Simulation summary

| Crystal | Space group | Case | Functional | E(ε) − E(0) [meV/atom] | Axial stress under uniaxial loading (tensile positive) [GPa] |
|---|---|---|---|---|---|
| chalcopyrite CuAlS2 | I-42d | +2% uniaxial strain along [001] | PBEsol | 1.439 | 1.307 |